Computed values

KBaP (Pnma) / r²SCAN+rVV10 / net magnetic moment: 0.0 μB per atom
Pa$_2$Fe$_3$Co (R$\bar{3}$m, #166) / r²SCAN / volume: 15 Å³ per atom
BaLa$_3$LuSi$_3$O$_{13}$(10$\bar{1}$1) surface (P6$_3$, #173) / r²SCAN / surface energy: 1.2 J/m²
Cd$_2$GeSiP$_4$ (I$\bar{4}$, #82) / r²SCAN / volume: 22 Å³ per atom
Ta$_2$W$_3$Si$_{10}$ (I4/mmm, #139) / r²SCAN+rVV10 / net magnetic moment: 0.0 μB per atom
Sc$_2$Ti$_2$WIn (P4/mmm, #123) / PBEsol / volume: 19 Å³ per atom
ThRu$_2$P$_2$ (P3$_2$21, #154) / r²SCAN / volume: 18 Å³ per atom
Cs$_2$CuNbTe$_4$ (Pbcm, #57) / r²SCAN / net magnetic moment: 0.0 μB per atom
HgCd$_3$In$_2$As$_2$S$_4$ (P1, #1), bands: hse06, direction: fastest, kelvin: 300, field: 100, length: 50 / ensemble Monte Carlo (on r²SCAN's valleys corrected by HSE06) / maximum drift velocity of electrons: 2.20 10⁷ cm/s / field at which electrons reach 90% of their maximum velocity: 18 kV/cm / field at the electrons' peak velocity: 24 kV/cm / fall of the electrons' velocity between the field of its maximum and twice that field: 32 % / drift velocity of electrons at 100 kV/cm: 0.91 10⁷ cm/s / mean energy of electrons at 100 kV/cm: 1.216 eV
MgIn$_2$SnP$_4$ (I$\bar{4}$2m, #121), temperature: 300 / Boltzmann equation in r²SCAN+rVV10 / mean lattice thermal conductivity in r2SCAN with dispersion forces at 300 K: 25.1 W/(m K) / lattice thermal conductivity in its worst direction at 300 K by the Boltzmann equation in r2SCAN: 25.02 W/(m K) / ratio of the best direction's lattice thermal conductivity to the worst's at 300 K by the Boltzmann equation in r2SCAN: 1.01 / mean width of the phonons, as a share of their frequency, at 300 K by the Boltzmann equation in r2SCAN: 0.40 % / share of the lattice thermal conductivity that is tunnelling between modes at 300 K by the Boltzmann equation in r2SCAN: 0.27 %
GaO (Pnnm, #58) / DD-r²SCANH with spin-orbit coupling / excess of the least direct gap over the band gap by DD-r2SCANH: 0.01 eV
Zn$_2$PtO$_4$ (P4$_1$22, #91), temperature: 300 / Boltzmann equation in r²SCAN / mean lattice thermal conductivity in r2SCAN at 300 K: 19.3 W/(m K) / lattice thermal conductivity in its worst direction at 300 K by the Boltzmann equation in r2SCAN: 18.55 W/(m K) / ratio of the best direction's lattice thermal conductivity to the worst's at 300 K by the Boltzmann equation in r2SCAN: 1.12 / mean width of the phonons, as a share of their frequency, at 300 K by the Boltzmann equation in r2SCAN: 1.46 % / share of the lattice thermal conductivity that is tunnelling between modes at 300 K by the Boltzmann equation in r2SCAN: 1.81 %
Ca$_3$YAlGeTe$_2$O$_{14}$ (C2/m, #12) / HSE06 / net magnetic moment: 0.0 μB per atom
Li$_5$Al$_{10}$Nb$_3$V$_2$N$_{20}$(1 0 $\bar{3}$) surface (P2$_1$, #4) / r²SCAN / surface energy: 1.7 J/m²
Hf$_3$NiGe$_3$ (C2/m, #12) / r²SCAN / bulk modulus: 154 GPa
YNiH3 (Cmcm) / HSE06 / calculated band gap: 0.0 eV
La$_8$Mg$_2$P$_3$S$_6$ (P2/m, #10) / r²SCAN+rVV10 / volume: 25 Å³ per atom
NiTh$_2$Te$_6$ (Pm, #6) / r²SCAN / formation energy: -1.0 eV per atom
HfTaZnGa$_4$Ge(0 1 1) surface (Pmm2, #25) / r²SCAN / surface energy: 1.5 J/m²
Cs$_2$K$_5$GaAs$_2$ (C2/m, #12), wavelength: 555, thickness: 200 / r²SCAN / contrast of the reflectance between polarisations at 555 nm: 9 points
YHfN$_2$ (Pmmn, #59), spin-orbit: if heavy / Eliashberg theory (on r²SCAN's linear response, with PBEsol's spin-orbit correction) / coherence length without defects in r2SCAN, with any correction for spin-orbit coupling: 296 nm / spread of the superconducting gap over the Fermi surface in r2SCAN, with any correction for spin-orbit coupling: 61 % / product of λ and the phonons' mean square energy in r2SCAN, with any correction for spin-orbit coupling: 879 meV²
Zn$_5$Be$_4$Fe$_3$Si$_6$O$_{24}$ (P1, #1) / r²SCAN+U / volume: 11 Å³ per atom
Cs$_2$Mg$_2$(SO$_4$)$_3$ (P2$_1$3, #198) / HSE06, of the electrons alone, at long wavelengths / refractive index: 1.573 / birefringence: 0.000
HfW$_2$O$_8$ (P$\bar{3}$m1, #164), start: r²SCAN / GW (G0W0 from r²SCAN) / calculated band gap: 6.3 eV